First-principles data

| compound | symmetry | theory | elastic constant C44 [GPa] | Poisson's ratio (Hill average) | longitudinal speed of sound in a polycrystal [km/s] | transverse speed of sound in a polycrystal [km/s] | elastic Debye temperature [K] |
|---|---|---|---|---|---|---|---|
| ZrNbSiC | P6_3mc | MACE-MPA-0 (machine-learned potential) | 121.3 | 0.267 | 6.718 | 3.789 | 508.8 |
| YCo2SiAs | I4mm | SevenNet-l3i5 (machine-learned potential) | 57.39 | 0.317 | 5.562 | 2.879 | 386.8 |